Q: What does r²SCAN give for V3W4N7 in P3m1?
A: The density of states within about 0.4 eV of the Fermi level is 0.423 states/eV per atom.

Q: What does WC give for W$_{3}$MoGe$_{3}$Si$_{5}$ in P4mm (ε$_{biax}$ = +1.2% in the (001) plane)?
A: The density of states within about 0.4 eV of the Fermi level is 0.161 states/eV per atom.

Q: What does PBEsol give for WPtSi in Pnma?
A: The density of states within about 0.4 eV of the Fermi level is 0.550 states/eV per atom, the shear modulus (Hill average) is 89.67 GPa and the Young's modulus (Hill average) is 241.9 GPa.

Task: estimate the LDA result for SnGeSe$_{4}$ in C2/m (P$\bar{3}$m1 atomic arrangement) (remark: doubtful).
Answer: density of states within about 0.4 eV of the Fermi level 0.266 states/eV per atom

Task: estimate the PBE result for Fe$_{8}$Co$_{7}$Ni in P4/mmm (ε$_{biax}$ = +0.5% in the (001) plane).
Answer: density of states within about 0.4 eV of the Fermi level 0.803 states/eV per atom, spin polarisation near the Fermi level -60.46 %, largest spin moment on one atom 2.826 μB, energy relative to the unstrained cell 0.349 meV/atom and mean in-plane stress, positive in tension 1.089 GPa

Task: estimate the PBE result for TiNb5C3N3 in Cm.
Answer: density of states within about 0.4 eV of the Fermi level 0.395 states/eV per atom

Task: estimate the AM05 result for Co2SiO4 in Fd-3m.
Answer: density of states within about 0.4 eV of the Fermi level 0.568 states/eV per atom, spin polarisation near the Fermi level -97.00 % and largest spin moment on one atom 2.570 μB
As measured, Co2SiO4 (orthorhombic, Pnma) has an ordered moment of 3.3 μB (for Co, 4.2 K).

Q: What does LDA give for HfZrTi$_{2}$Se$_{8}$ in P3m1?
A: The density of states within about 0.4 eV of the Fermi level is 0.309 states/eV per atom.

Q: What does rVV10 give for AuSb$_{2}$GaTe$_{5}$ in P$\bar{3}$m1?
A: The density of states within about 0.4 eV of the Fermi level is 0.483 states/eV per atom.

Q: What does PBEsol give for Pd2LiBi in P4/mmm (P4/mmm order with 67% unlike pairs)?
A: The density of states within about 0.4 eV of the Fermi level is 0.517 states/eV per atom and the energy relative to the Fm-3m order is 36.85 meV/atom.

Task: estimate the PBE result for W$_{3}$MoB$_{8}$ in P3m1 (+1.6% [0001] uniaxial strain).
Answer: density of states within about 0.4 eV of the Fermi level 0.302 states/eV per atom, energy relative to the unstrained cell 4.249 meV/atom and uniaxial stress, positive in tension 9.089 GPa

Task: estimate the r²SCAN result for Hf$_{3}$Ti$_{2}$NbN$_{6}$ in Amm2 (+3% [100] uniaxial strain).
Answer: density of states within about 0.4 eV of the Fermi level 0.375 states/eV per atom

Q: What does r2SCAN+rVV10 give for TaNbSe$_{5}$ in Cmcm?
A: The density of states within about 0.4 eV of the Fermi level is 0.490 states/eV per atom.

Task: estimate the r²SCAN result for Ti$_{3}$TaAl$_{8}$ in Imm2.
Answer: density of states within about 0.4 eV of the Fermi level 0.432 states/eV per atom

Q: What does LDA give for ZrNb$_{4}$VN$_{6}$ in P3m1 (under 8 GPa)?
A: The density of states within about 0.4 eV of the Fermi level is 0.522 states/eV per atom.

Task: estimate the revPBE+D3(BJ) result for AlB2As3 in P-6m2 (at 0.5 GPa).
Answer: density of states within about 0.4 eV of the Fermi level 0.260 states/eV per atom

Q: What does r²SCAN give for AlB$_{5}$P$_{6}$ in Amm2?
A: The density of states within about 0.4 eV of the Fermi level is 0.051 states/eV per atom.

Q: What does LDA give for W3VS7Se in P3m1?
A: The density of states within about 0.4 eV of the Fermi level is 0.216 states/eV per atom, the spin polarisation near the Fermi level is -4.32 % and the largest spin moment on one atom is 0.349 μB.

Task: estimate the LDA result for Sb$_{3}$O$_{7}$F in Cmmm (remark: doubtful).
Answer: density of states within about 0.4 eV of the Fermi level 0.077 states/eV per atom

Task: estimate the PBE result for TiPt7Si5Ge3 in Pm (+2.25% uniaxial strain along [100]).
Answer: density of states within about 0.4 eV of the Fermi level 0.415 states/eV per atom

Task: estimate the rVV10 result for GaB$_{2}$Sb$_{2}$P in Amm2.
Answer: density of states within about 0.4 eV of the Fermi level 0.298 states/eV per atom

Q: What does r²SCAN give for Ta$_{2}$Mo$_{2}$Ge$_{3}$Si$_{5}$ in Amm2?
A: The density of states within about 0.4 eV of the Fermi level is 0.268 states/eV per atom.

Q: What does LDA give for Ti4Ta3VC8 in C2/m (+2.4% uniaxial strain along [001], other dimensions held) (remark: doubtful: the average over energy may be far from the value at the Fermi level itself, and can even change the other way)?
A: The density of states within about 0.4 eV of the Fermi level is 0.357 states/eV per atom.

Task: estimate the PBEsol result for NaNiO$_{2}$ in Cmcm (↑↓↑↓ spin stacking of (010) planes) (remark: doubtful: the average over energy may be far from the value at the Fermi level itself, and can even change the other way).
Answer: density of states within about 0.4 eV of the Fermi level 0.387 states/eV per atom